Calculated properties

Compound; Space group; Theory; Calculated minimum direct energy gap [eV]
SnGe3Te4; R-3m; HLE17; 0.525